DFT results

## amorphous InGaZnO4, O atom (neighbours Ga at 1.91 Å (which has 5 O), Zn at 1.91 Å (4 O), Ga at 1.92 Å (4 O); 3.11 Å from the defect) at an O vacancy (charge +1; the missing O was bonded to 1 In, 1 Ga and 2 Zn; nearest metals Zn at 1.6 Å, Ga at 1.9 Å, Zn at 2.3 Å, In at 3.0 Å and Ga at 3.2 Å)
HSE06 on r²SCAN geometries results
remark: a learned potential made the glass; the structure isn't a minimum in HSE06; this form is never the stable one in HSE06
s-like net spin within the atom's PAW radius: 0.008 electrons
p spin population ρ_p inside the atom's PAW sphere: 0.090 electrons